Calculated properties

Compound & Case & Theory & Remark & Result \\
\hline
alpha-cristobalite SiO$_{2}$ (101) surface, single silanol coverage 4.9 /nm² & reaction O-HfCl(OH)2* + H2O → O-Hf(OH)3* + HCl (co-reactant's ligand exchange; following O-H* + HfCl4 → O-HfCl3* + HCl and then O-HfCl3* + H2O → O-HfCl2(OH)* + HCl and then O-HfCl2(OH)* + H2O → O-HfCl(OH)2* + HCl; the grafted Hf is bonded to one O and one OH of the surface), 1.63 nm² surface cell & transition-state theory on HSE06-D3(BJ)//r2SCAN+rVV10 & r2SCAN+rVV10 missed its lab check on barriers; the products lie above the transition state; the saddle may be that of another motion & log10 of the rate constant in s⁻¹ from the adsorbed state at 300 °C 6.3; log10 of the rate constant in s⁻¹ from the adsorbed state at 400 °C 7.3 \\
clean Si(001)-2×1 & reaction SiH3CH3(g) → SiH2CH3* + H* (dissociative adsorption; SiH2CH3 goes to the Ge atom and H to the Si atom) at neighbouring atoms of two dimers in one row (bare Si and bare Ge), 2.36 nm² cell & transition-state theory on r2SCAN+rVV10 & this method missed its lab check on barriers; a state with two lone dangling bonds may have a lower, spin-polarized form & log10 of the rate constant in s⁻¹ from the adsorbed state at 800 °C 9.7; log10 of the rate constant in s⁻¹ from the adsorbed state at 1000 °C 10.1 \\
β-phase Si$_{3}$N$_{4}$(0001) with surface group densities of 6.0 nm⁻² (NH$_{2}$) and 6.0 nm⁻² (NH) & reaction N-Hf(C5H5)(NMe2)2* + N2H4 → N-Hf(C5H5)(NMe2)(NHNH2)* + HNMe2 (co-reactant's ligand exchange; following N-H* + HfCp(NMe2)3 → N-Hf(C5H5)(NMe2)2* + HNMe2; the grafted Hf is bonded to one NH of the surface), 1.50 nm² surface cell & transition-state theory on rev-vdW-DF2//r2SCAN+rVV10 & r2SCAN+rVV10 missed its lab check on barriers & log10 of the rate constant in s⁻¹ from the adsorbed state at 300 °C 5.4; log10 of the rate constant in s⁻¹ from the adsorbed state at 400 °C 6.4 \\
otherwise H-covered Si(001)-2×1 & reaction Si2H6(g) → SiH3* + SiH3* (dissociative adsorption; SiH3 goes to the As atom and SiH3 to the Si atom) at the two atoms of one dimer (bare Si and bare As), 2.36 nm² cell & transition-state theory on HSE06-D3(BJ)//r2SCAN+rVV10 with a ωB97M-V cluster correction & r2SCAN+rVV10 missed its lab check on barriers & log10 of the rate constant in s⁻¹ from the adsorbed state at 800 °C 9.8; log10 of the rate constant in s⁻¹ from the adsorbed state at 1000 °C 10.3 \\
clean Ge(001)-(2×1) apart from the reaction site & reaction H* + H* → H2(g) (recombinative desorption) at the two atoms of one dimer (Ge-H and Sn-H), 2.56 nm² surface cell & transition-state theory on rev-vdW-DF2//r2SCAN+rVV10 & r2SCAN+rVV10 missed its lab check on barriers; the surface rearranged as it relaxed & log₁₀ of the first-order rate constant for barrier crossing at 300 °C, in s⁻¹ 2.7; log₁₀ of the first-order rate constant for barrier crossing at 400 °C, in s⁻¹ 4.3; log₁₀ of the first-order rate constant for barrier crossing at 500 °C, in s⁻¹ 5.5 \\
Si(001)-(2×1)-H surface & reaction H* + H* → H2(g) (recombinative desorption) with one atom from each of two neighbouring top atoms that aren't dimerised (SiH-H and GeH-H), 2.36 nm² surface cell & transition-state theory on rev-vdW-DF2//r2SCAN+rVV10 & r2SCAN+rVV10 missed its lab check on barriers; a lower path may exist & log₁₀ of the first-order rate constant for barrier crossing at 400 °C, in s⁻¹ -2.9; log₁₀ of the first-order rate constant for barrier crossing at 600 °C, in s⁻¹ 0.9; log₁₀ of the first-order rate constant for barrier crossing at 800 °C, in s⁻¹ 3.2; log₁₀ of the first-order rate constant for barrier crossing at 1000 °C, in s⁻¹ 4.9 \\
hydroxylated α-Al2O3(0001), with 15.3 bridging OH per nm² & reaction O-H* + Hf(OtBu)4 → O-Hf(OtBu)3* + tBuOH (first ligand exchange), 1.37 nm² cell & transition-state theory on ωB97M-V//r2SCAN+rVV10 & r2SCAN+rVV10 missed its lab check on barriers; crowded by its periodic images & log10 of the rate constant in s⁻¹ from the adsorbed state at 100 °C 7.5; log10 of the rate constant in s⁻¹ from the adsorbed state at 200 °C 8.6; log10 of the rate constant in s⁻¹ from the adsorbed state at 300 °C 9.4; log10 of the rate constant in s⁻¹ from the adsorbed state at 400 °C 9.9 \\
clean germanium (001) surface with a 2×1 reconstruction & reaction PH3(g) → PH2* + H* (dissociative adsorption; PH2 goes to the Ga atom and H to the Ge atom) at the two atoms of one dimer (bare Ge and bare Ga), 2.56 nm² surface cell & transition-state theory on rev-vdW-DF2//r2SCAN+rVV10 & r2SCAN+rVV10 missed its lab check on barriers; the adsorbed state is at another site & log10 of the rate constant in s⁻¹ from the adsorbed state at 300 °C 3.3; log10 of the rate constant in s⁻¹ from the adsorbed state at 400 °C 4.6; log10 of the rate constant in s⁻¹ from the adsorbed state at 500 °C 5.7 \\
clean Si(001)-2×1 & reaction SiH2Cl2(g) → SiHCl2* + H* (dissociative adsorption; SiHCl2 goes to the P atom and H to the Si atom) at the two atoms of one dimer (bare Si and bare P), 2.36 nm² cell & transition-state theory on HSE06-D3(BJ)//r2SCAN+rVV10 & r2SCAN+rVV10 missed its lab check on barriers; a lower path may exist; its electronic state is in doubt & log10 of the rate constant in s⁻¹ from the adsorbed state at 800 °C 8.6; log10 of the rate constant in s⁻¹ from the adsorbed state at 1000 °C 9.1 \\
4H-SiC(0001), with one H on each top Si atom & etch step (*C)3SiH + HF(g) + HF(g) → (*C)3SiF + HF(g) + H2(g) (HF replacing H, with a second HF as the proton's relay), 0.98 nm² cell & transition-state theory on HSE06-D3(BJ)//r2SCAN+rVV10 with a CCSD(T) cluster correction & r2SCAN+rVV10 missed its lab check on barriers; on the hexagonally stacked one of this polytype's two terraces & log10 of the rate constant in s⁻¹ for reaction from the adsorbed state at 25 °C -19.9; log10 of the rate constant in s⁻¹ for reaction from the adsorbed state at 250 °C -6.9; log10 of the rate constant in s⁻¹ for reaction from the adsorbed state at 600 °C -0.1 \\
bare Ru(0001) facet & reaction Et* + H* → C2H6 (ligand's removal by adsorbed hydrogen; following C2H6 → Et* + H*), 1.01 nm² surface cell & transition-state theory on rev-vdW-DF2//r2SCAN+rVV10 & not checked against measurements & log₁₀ of the first-order rate constant for barrier crossing at 100 °C, in s⁻¹ 1.8; log₁₀ of the first-order rate constant for barrier crossing at 200 °C, in s⁻¹ 4.4; log₁₀ of the first-order rate constant for barrier crossing at 300 °C, in s⁻¹ 6.2; log₁₀ of the first-order rate constant for barrier crossing at 400 °C, in s⁻¹ 7.4 \\
bare GaP(110) & reaction Te (adatom) + P (top layer) → Te (top layer) + P (adatom) (an adatom's exchange into the top layer), 1.25 nm² surface cell & transition-state theory on HSE06-D3(BJ)//r2SCAN+rVV10 & not checked against measurements; a lower path may exist & log₁₀ of the first-order rate constant for barrier crossing at 400 °C, in s⁻¹ -1.8; log₁₀ of the first-order rate constant for barrier crossing at 550 °C, in s⁻¹ 0.9; log₁₀ of the first-order rate constant for barrier crossing at 700 °C, in s⁻¹ 2.8 \\
hydroxylated m-HfO$_{2}$(-111) (2.3 terminal OH nm⁻², 2.3 bridging OH nm⁻²) & reaction O-H* + O-HfI3* → (O)2HfI2* + HI (later ligand exchange; following O-H* + HfI4 → O-HfI3* + HI; the grafted Hf is bonded to two O and one OH of the surface), 1.31 nm² surface cell & transition-state theory on r2SCAN+rVV10 & this method missed its lab check on barriers; the products lie above the transition state & log₁₀ of the first-order rate constant for barrier crossing at 100 °C, in s⁻¹ -2.1; log₁₀ of the first-order rate constant for barrier crossing at 200 °C, in s⁻¹ 1.2; log₁₀ of the first-order rate constant for barrier crossing at 300 °C, in s⁻¹ 3.3; log₁₀ of the first-order rate constant for barrier crossing at 400 °C, in s⁻¹ 4.8 \\
hydroxylated monoclinic ZrO$_{2}$(-111) surface with a bridging OH density of 4.5 nm⁻² & reaction O-H* + AlMe2Cl → O-AlMeCl* + CH4 (first ligand exchange), 1.33 nm² surface cell & transition-state theory on HSE06-D3(BJ)//r2SCAN+rVV10 & r2SCAN+rVV10 missed its lab check on barriers; a lower path may exist & log10 of the rate constant in s⁻¹ from the adsorbed state at 100 °C 5.5; log10 of the rate constant in s⁻¹ from the adsorbed state at 200 °C 7.1; log10 of the rate constant in s⁻¹ from the adsorbed state at 300 °C 8.2; log10 of the rate constant in s⁻¹ from the adsorbed state at 400 °C 8.9 \\
hydrogen-terminated Ge(001)-2×1 surface, in-plane strain +1.5% (positive = tensile) & reaction H* + H* → H2(g) (recombinative desorption) at the two atoms of one dimer (Ge-H and Ge-H), 2.64 nm² surface cell & transition-state theory on RPBE//r2SCAN+rVV10 & r2SCAN+rVV10 missed its lab check on barriers & log₁₀ of the first-order rate constant for barrier crossing at 300 °C, in s⁻¹ -1.8; log₁₀ of the first-order rate constant for barrier crossing at 400 °C, in s⁻¹ 0.5; log₁₀ of the first-order rate constant for barrier crossing at 500 °C, in s⁻¹ 2.2 \\
Mo(110) with a half-monolayer (2×1) array of O adatoms in 3-fold hollow positions & reaction MeOH → OMe* + H* (dissociative adsorption), 1.12 nm² surface cell & transition-state theory on r2SCAN+rVV10 & this method missed its lab check on barriers & log10 of the rate constant in s⁻¹ from the adsorbed state at 100 °C 10.1; log10 of the rate constant in s⁻¹ from the adsorbed state at 200 °C 10.7; log10 of the rate constant in s⁻¹ from the adsorbed state at 300 °C 11.1; log10 of the rate constant in s⁻¹ from the adsorbed state at 400 °C 11.4 \\
clean (10-10) facet of wurtzite-structure ZnO & ligand transfer O* + NbF5 → O-NbF4* + F*, which hands F to a top Zn atom (originally bonded to 3 O), 1.34 nm² surface cell & transition-state theory on r2SCAN+rVV10 & not checked against measurements; a higher saddle may lie on the way & log10 of the rate constant (s⁻¹) from the adsorbed state at 150 °C 6.3; log10 of the rate constant (s⁻¹) from the adsorbed state at 250 °C 7.6; log10 of the rate constant (s⁻¹) from the adsorbed state at 350 °C 8.5 \\
six-coordinate site of α-AlF$_{3}$(01-12) & ligand transfer F* + AlCl(CH3)2 → Cl* + AlF(CH3)2, which hands Cl to a top Al atom (originally bonded to 6 F), 1.92 nm² surface cell & transition-state theory on ωB97M-V//r2SCAN+rVV10 & r2SCAN+rVV10 missed its lab check on barriers; a higher saddle may lie on the way; a lower path may exist; the products lie above the transition state & log10 of the rate constant (s⁻¹) from the adsorbed state at 150 °C -2.3; log10 of the rate constant (s⁻¹) from the adsorbed state at 250 °C 0.5; log10 of the rate constant (s⁻¹) from the adsorbed state at 350 °C 2.4 \\
Cl-covered Ir(111) (1.0 Cl atoms per nm² on the terrace) & etch step *IrCl3 + *Cl → IrCl4(g) (the Ir is an adatom, and takes Cl from the terrace), 1.02 nm² surface cell & transition-state theory on rev-vdW-DF2//r2SCAN+rVV10 & not checked against measurements; the products lie above the transition state & log10 of the barrier-crossing rate constant in s⁻¹ at 25 °C 4.0; log10 of the barrier-crossing rate constant in s⁻¹ at 250 °C 7.8; log10 of the barrier-crossing rate constant in s⁻¹ at 600 °C 9.8 \\
In$_{0.25}$Ga$_{0.75}$N(0001) with H background coverage around the reaction site & reaction CH3* + H* → CH4(g) (recombinative desorption) at two neighbouring top atoms (Ga-CH3 and Ga-H), H-covered to 0.75 monolayer, 1.11 nm² periodic surface cell & transition-state theory on RPBE//r2SCAN+rVV10 & r2SCAN+rVV10 missed its lab check on barriers; one random arrangement of the alloy & log₁₀ of the first-order rate constant for barrier crossing at 700 °C, in s⁻¹ 1.7; log₁₀ of the first-order rate constant for barrier crossing at 900 °C, in s⁻¹ 3.7; log₁₀ of the first-order rate constant for barrier crossing at 1100 °C, in s⁻¹ 5.1 \\
non-crystalline InGaZnO$_{4}$ with 6.9 surface OH per nm² & reaction O-H* + O-AlMe2* → (O)2AlMe* + CH4 (later ligand exchange; following O-H* + AlMe3 → O-AlMe2* + CH4; the grafted Al is bonded to one O and one OH of the surface), 1.16 nm² surface cell & transition-state theory on r2SCAN+rVV10 & this method missed its lab check on barriers; one patch of a glass that a learned potential made & log₁₀ of the first-order rate constant for barrier crossing at 100 °C, in s⁻¹ 0.6; log₁₀ of the first-order rate constant for barrier crossing at 200 °C, in s⁻¹ 2.9; log₁₀ of the first-order rate constant for barrier crossing at 300 °C, in s⁻¹ 4.3; log₁₀ of the first-order rate constant for barrier crossing at 400 °C, in s⁻¹ 5.4 \\
bare Si(001)-2×1 surface with one Sb atom buried just below the reaction site & reaction SiH4(g) → SiH3* + H* (dissociative adsorption) at the two atoms of one dimer (bare Si and bare Si), 2.36 nm² surface cell & transition-state theory on r2SCAN+rVV10 & this method missed its lab check on barriers; a barrierless path may exist; its electronic state is in doubt & log10 of the rate constant in s⁻¹ from the adsorbed state at 800 °C 10.5 \\
non-crystalline Ta$_{2}$O$_{5}$ with 4.7 surface OH per nm² & reaction O-H* + TiCl4 → O-TiCl3* + HCl (first ligand exchange), 1.27 nm² surface cell & transition-state theory on HSE06-D3(BJ)//r2SCAN+rVV10 & r2SCAN+rVV10 missed its lab check on barriers; a lower path may exist; one patch of a glass that a learned potential made & log10 of the rate constant in s⁻¹ from the adsorbed state at 100 °C 5.5; log10 of the rate constant in s⁻¹ from the adsorbed state at 200 °C 7.1; log10 of the rate constant in s⁻¹ from the adsorbed state at 300 °C 8.2; log10 of the rate constant in s⁻¹ from the adsorbed state at 400 °C 8.9 \\
Cl-covered Cu(100) (3.9 Cl atoms per nm² on the terrace) & etch step *CuCl + *Cl → CuCl2(g) (the Cu is an adatom, and takes Cl from the terrace), 1.01 nm² surface cell & transition-state theory on RPBE//r2SCAN+rVV10 & not checked against measurements; a higher saddle may lie on the way; the products lie above the transition state & log10 of the barrier-crossing rate constant in s⁻¹ at 25 °C 11.7 \\
bare InAs(110) & reaction P (adatom) + As (top layer) → P (top layer) + As (adatom) (an adatom's exchange into the top layer), 1.57 nm² surface cell & transition-state theory on RPBE//r2SCAN+rVV10 & not checked against measurements; a lower path may exist & log₁₀ of the first-order rate constant for barrier crossing at 400 °C, in s⁻¹ 8.1; log₁₀ of the first-order rate constant for barrier crossing at 550 °C, in s⁻¹ 8.9; log₁₀ of the first-order rate constant for barrier crossing at 700 °C, in s⁻¹ 9.4 \\
Cl-covered Ta(110) (3.3 Cl atoms per nm² on the terrace) & etch step *TaO + *Cl → TaOCl(g) (the Ta is an adatom, and takes Cl from the terrace), 1.23 nm² surface cell & transition-state theory on rev-vdW-DF2//r2SCAN+rVV10 & not checked against measurements; a higher saddle may lie on the way; the products lie above the transition state & log10 of the barrier-crossing rate constant in s⁻¹ at 25 °C 7.3; log10 of the barrier-crossing rate constant in s⁻¹ at 250 °C 9.7; log10 of the barrier-crossing rate constant in s⁻¹ at 600 °C 10.9 \\
otherwise clean InP(001) with the (2×4) mixed-dimer reconstruction & reaction C2H5* + H* → C2H6(g) (recombinative desorption) at the two atoms of one dimer (In-C2H5 and P-H), 2.77 nm² surface cell & transition-state theory on RPBE//r2SCAN+rVV10 & r2SCAN+rVV10 missed its lab check on barriers; a higher saddle may lie on the way; the surface rearranged as it relaxed & log₁₀ of the first-order rate constant for barrier crossing at 400 °C, in s⁻¹ 1.5; log₁₀ of the first-order rate constant for barrier crossing at 550 °C, in s⁻¹ 3.5; log₁₀ of the first-order rate constant for barrier crossing at 700 °C, in s⁻¹ 4.9 \\
otherwise clean Si(001)-2×1 with one Ga atom as the first atom's dimer partner & reaction H* + H* → H2(g) (recombinative desorption) at neighbouring atoms of two dimers in one row (Si-H and Si-H), 2.36 nm² surface cell & transition-state theory on RPBE//r2SCAN+rVV10 & r2SCAN+rVV10 missed its lab check on barriers; a bare dimer is flat rather than buckled in some state & log₁₀ of the first-order rate constant for barrier crossing at 400 °C, in s⁻¹ -0.9; log₁₀ of the first-order rate constant for barrier crossing at 600 °C, in s⁻¹ 2.6; log₁₀ of the first-order rate constant for barrier crossing at 800 °C, in s⁻¹ 4.8; log₁₀ of the first-order rate constant for barrier crossing at 1000 °C, in s⁻¹ 6.2 \\
bare InN(10-10) & reaction Mg(C5H5)2(g) → MgC5H5* + C5H5* (dissociative adsorption; MgC5H5 goes to the N atom and C5H5 to the In atom) at two bonded surface atoms (bare In and bare N), 1.61 nm² surface cell & transition-state theory on r2SCAN+rVV10 & this method missed its lab check on barriers; a higher saddle may lie on the way; the saddle covers only a later part of the step; the saddle may be that of another motion & log10 of the rate coefficient in s⁻¹ for the barrier crossing out of an intermediate at 400 °C 6.3; log10 of the rate coefficient in s⁻¹ for the barrier crossing out of an intermediate at 550 °C 7.5; log10 of the rate coefficient in s⁻¹ for the barrier crossing out of an intermediate at 700 °C 8.3 \\